DFT results

[EV93] KCr3O8 [No. 2]: largest spin moment on one atom = 2.648 μB
[AM05] cubic ReO3 [Pm-3m], Se substituting for O, 1 in 24: density of states within about 0.4 eV of the Fermi level = 0.278 states/eV per atom
[r²SCAN] Sr6TaO8 [No. 225], Pb at the Sr position (Pb(Sr)), 1-in-12 replacement: density of states within about 0.4 eV of the Fermi level = 0.054 states/eV per atom
[r2SCAN+D3(BJ)] Ti4NbC4 [No. 87], B at the C position (B(C)), 1-in-16 replacement (remark: doubtful: it includes the strain energy of another functional's geometry): substitution energy = 1.2 eV
[r2SCAN+D3(BJ)] TeBr4 [P-1], neutral Te vacancy, 30-atom cell, Br-rich (remark: doubtful: it includes the strain energy of another functional's geometry): formation energy = -0.3 eV
[HSE] Sr2CuO2Cl [No. 166], neutral Sr self-interstitial (Sr(i)), supercell size: 24 atoms: theoretical widest gap near the Fermi level = 2.570 eV, theoretical gap between filled and empty levels = 2.570 eV
[HSE] In5Ga3Te8 [I4/mmm], neutral In vacancy (site 2 of 2), 32-atom cell: density of states within about 0.4 eV of the Fermi level = 0.337 states/eV per atom
[SOGGA] Mg3BN3 [No. 123], Be at the B position (Be(B)), 1-in-8 replacement (remark: doubtful): substitution energy = 0.8 eV
[vdW-DF-C09] AgBSe2 [I-42d] (remark: doubtful): hole mass (harmonic mean over directions) = 0.665 m_e
[GGA-PBEsol] CrRu3 [No. 187], W at the Cr position (W(Cr)), 1-in-9 replacement: density of states within about 0.4 eV of the Fermi level = 1.019 states/eV per atom
[SevenNet-l3i5 (machine-learned potential)] Mn2CoAl [No. 99]: lowest optical phonon at the zone centre (negative if imaginary) = 201.1 cm⁻¹
[HSE] In3Al2As2Sb3 [No. 160]: theoretical gap between filled and empty levels = 0.110 eV
[HSE] CoPd [No. 187], Al at the Co position (Al(Co)) (next to 9 Co and 3 Pd), doped with 25% aluminum (remark: doubtful: the run may have ended in a false, metastable or unconverged electronic or spin state): density of states within about 0.4 eV of the Fermi level = 0.354 states/eV per atom, spin polarisation near the Fermi level = -30.42 %, net spin moment of the cell = 7.289 μB, largest spin moment on one atom = 2.412 μB
[PBEsol+SOC] DyMn2Ge2 [I4/mmm]: net magnetic moment = 1.7 μB/atom
[HSE] orthorhombic GdCrO3, (001)-oriented surface, film thickness 10.5 Å (remark: not the ground state): electron affinity = 2.5 eV
[r2SCAN+rVV10] Ruddlesden-Popper Ba2SnO4 [No. 139], Ag at the Sn position (Ag(Sn)), 1-in-5 replacement: net spin moment of the cell = 1 μB, largest spin moment on one atom = 0.338 μB
[rVV10] CrGaSe3 [No. 11], atomically thin sheet, 2 monolayers: electron affinity = 5.0 eV
[MGGAC] EuHg3 [No. 194] (remark: not the ground state): density of states within about 0.2 eV of the Fermi level = 0.806 states/eV per atom, spin polarisation near the Fermi level = 40.88 %, largest spin moment on one atom = 6.594 μB
[GGA-PBEsol] NbCoB2 [No. 62], (010)-oriented surface, film thickness 6.3 Å: surface energy = 3.6 J/m2
[GGA-PBEsol] anatase TiO2 [I41/amd], Hf substituting for Ti, under -1% of biaxial strain in the (001) plane, 1 in 10: theoretical widest gap near the Fermi level = 2.351 eV, theoretical gap between filled and empty levels = 2.351 eV; vs experimental value: undoped TiO2 (anatase, I41/amd): band gap 3.2 eV
[HISS] Ta5Mo [Cmmm], (010) surface, 6.9 Å film: work function = 5.0 eV
[r²SCAN] Al4P2AsSb [I-4], neutral P vacancy (site 1 of 2), 40-atom cell: net spin moment of the cell = 0.995 μB, largest spin moment on one atom = 0.037 μB
[rev-vdW-DF2] SrMg6Ga2 [No. 123], neutral missing Sr atom (v(Sr)), 36-atom supercell, referenced to the pure elements (remark: doubtful: it includes the strain energy of another functional's geometry): formation energy = 3.0 eV
[GGA-PBEsol] Cu2SnS3 [No. 36], (110)-oriented surface, film thickness 11.4 Å: surface energy = 0.4 J/m2